{"formula": "Pd6CoAl2", "sg": "Fmmm", "case": "+2% biaxial strain in the (001) plane, other dimensions held", "xc": "r2SCAN", "remark": "doubtful: the cells may be in different spin or electronic states, so their differences needn't come from the stated change", "total magnetic moment per atom [Bohr magnetons per atom]": 0.3}
{"formula": "Y2Ru2O7 pyrochlore", "case": "-2% (001) biaxial strain", "xc": "r2SCAN", "total magnetic moment per atom [Bohr magnetons per atom]": 0.4}